{"formula": "aqueous oxidation of the Si-H bond of Si(SiH3)3-H (a cluster model of silicon) by H2O2 with HF", "case": "one-step oxidation mechanism, with 3 additional explicit waters, etchant as a preformed complex at 1 M", "xc": "r2SCAN-D4/SMD//B3LYP-D4", "remark": "this method missed its lab check; B3LYP-D4 and ωB97M-V disagree, so the saddle may be misplaced", "ΔG‡ at 25 °C (maximum rise in G from the reactants or any prior minimum) [kJ/mol]": 91.9, "log10(k_Eyring/s⁻¹) per bond at 25 °C with 1 mol/L pre-associated etchant": -3.3}
{"formula": "aqueous-phase attack of the HF2⁻ ion that cleaves the Si–N bond of SiF3-N(SiH3)2 (a cluster representing silicon nitride)", "case": "microsolvated by 3 extra waters, 1 mol/L etchant, associative route, not the most favorable path found", "xc": "r2SCAN-D4/SMD//B3LYP-D4", "remark": "this method missed its lab check; rough, as a constrained structure stands in for a saddle; ωB97M-V's Si-N barriers are far below those from measured etch rates", "ΔG‡ at 25 °C (maximum rise in G from the reactants or any prior minimum) [kJ/mol]": 33.7}
{"formula": "the aqueous cleavage of the Si-O bond of SiF3-OSi(OH)F2 (a cluster model of SiO2) by HF", "case": "3 further explicit waters, etchant at 1 mol/L, associative path", "xc": "LC-ωPBE-D3(BJ)/SMD//B3LYP-D4", "remark": "this method missed its lab check", "ΔG‡ at 25 °C (maximum rise in G from the reactants or any prior minimum) [kJ/mol]": 25.4, "per-bond log10 TST rate (rate in s⁻¹) for 1 M etchant at T = 25 °C": 8.3}
{"formula": "H2PO4⁻-induced splitting of Sn(OH)3-OSn(OH)3 (SnO2 model cluster) at its Sn–O bond under aqueous conditions", "case": "pathway with the entering group first bound to the metal, at 1 M etchant with 3 more explicit waters", "xc": "ωB97M-V/C-PCM//B3LYP-D4", "remark": "this method missed its lab check; the metal has fewer neighbors than in many solids, so may react far more easily than its film; the metal may hold too few waters; ωB97M-V's barriers on metals are below measured ones; forms with a further bridge, which can be much lower, were left out", "ΔG‡ at 25 °C (maximum rise in G from the reactants or any prior minimum) [kJ/mol]": 38.0, "per-bond log10 TST rate (rate in s⁻¹) for 1 M etchant at T = 25 °C": 6.1}
{"formula": "Si–Si oxidation by HO2⁻(aq) in silicon modeled as the SiH2(SiH3)-SiH3 cluster", "case": "3 extra explicit H2O, [etchant] = 1 M, multistep oxidation, not the lowest path found", "xc": "ωB97M-V/SMD//B3LYP-D4", "remark": "this method missed its lab check", "ΔG‡ at 25 °C (maximum rise in G from the reactants or any prior minimum) [kJ/mol]": 59.5}
{"formula": "the aqueous cleavage of the In-Sb bond of In(OH)2(H2O)-SbH2 (a cluster model of InSb) by HBr", "case": "3 further explicit waters, etchant at 1 mol/L, its parts already together, direct path with no adduct", "xc": "r2SCAN-D4/SMD//B3LYP-D4", "remark": "this method missed its lab check; a lower path may exist; the metal has fewer neighbors than in many solids, so may react far more easily than its film; the metal may hold too few waters; ωB97M-V's barriers on metals are below measured ones", "ΔG‡ at 25 °C (maximum rise in G from the reactants or any prior on- or off-path minimum) [kJ/mol]": 131.6, "log10(k_Eyring/s⁻¹) per bond at 25 °C with 1 mol/L pre-associated etchant": -10.3}
{"formula": "aqueous cleavage of the Si-Si bond of Si(OSiH3)2(SiH3)-SiH3 (a cluster model of silicon under its native oxide) by HF", "case": "3 additional explicit water molecules, 1 M etchant, associative mechanism", "xc": "r2SCAN-D4/SMD//B3LYP-D4", "remark": "this method missed its lab check", "ΔG‡ at 25 °C (maximum rise in G from the reactants or any prior minimum) [kJ/mol]": 79.2, "per-bond log10 TST rate (rate in s⁻¹) for 1 M etchant at T = 25 °C": -1.1}
{"formula": "the aqueous cleavage of the Si-O bond of Si(OH)2-O in the ring Si(OH)2O(Si(OH)2O)2 (a cluster model of strained SiO2) by H3PO4", "case": "3 further explicit waters, etchant at 1 mol/L, associative path", "xc": "LC-ωPBE-D3(BJ)/SMD//B3LYP-D4", "remark": "this method missed its lab check", "ΔG‡ at 25 °C (maximum rise in G from the reactants or any prior minimum) [kJ/mol]": 70.7, "per-bond log10 TST rate (rate in s⁻¹) for 1 M etchant at T = 25 °C": 0.4}
{"formula": "the aqueous oxidation of the Si-Ge bond of Si(GeH3)(OH)2-GeH3 (a cluster model of SiGe) by HO2⁻", "case": "3 further explicit waters, etchant at 1 mol/L, multistep oxidation", "xc": "r2SCAN-D4/SMD//B3LYP-D4", "remark": "this method missed its lab check; ωB97M-V's barriers for Ge and SiGe are far above those from measured etch rates", "ΔG‡ at 25 °C (maximum rise in G from the reactants or any prior minimum) [kJ/mol]": 40.2, "per-bond log10 TST rate (rate in s⁻¹) for 1 M etchant at T = 25 °C": 5.8}
{"formula": "aqueous cleavage of the Si-H bond of Si(OSiH3)3-H (a cluster model of silicon's native oxide) by HO2⁻ (keeping its O-O bond)", "case": "3 additional explicit water molecules, 1 M etchant, associative mechanism", "xc": "PBE0-D3(BJ)/SMD//B3LYP-D4", "remark": "this method missed its lab check", "ΔG‡ at 25 °C (maximum rise in G from the reactants or any prior minimum) [kJ/mol]": 45.2, "per-bond log10 TST rate (rate in s⁻¹) for 1 M etchant at T = 25 °C": 4.9}
{"formula": "Si(NHSiH3)2F-NHSiH3 + H3O⁺ acid hydrolysis reaction in water (Si–N cleavage, silicon nitride cluster model)", "case": "microsolvated by 3 extra waters, 1 mol/L etchant, associative route, not the most favorable path found", "xc": "PBE0-D3(BJ)/SMD//B3LYP-D4", "remark": "this method missed its lab check; ωB97M-V's Si-N barriers are far below those from measured etch rates", "ΔG‡ at 25 °C (maximum rise in G from the reactants or any prior minimum) [kJ/mol]": 54.9}
{"formula": "the aqueous cleavage of the Si-N bond of Si(NH2)3-N(CH3)SiH3 (a cluster model of SiCN) by acid hydrolysis with H3O⁺", "case": "3 further explicit waters, etchant at 1 mol/L, a second alternative to the lowest path found, associative path", "xc": "ωB97M-V/SMD//B3LYP-D4", "remark": "this method missed its lab check; ωB97M-V's Si-N barriers are far below those from measured etch rates", "ΔG‡ at 25 °C (maximum rise in G from the reactants or any prior minimum) [kJ/mol]": 72.5}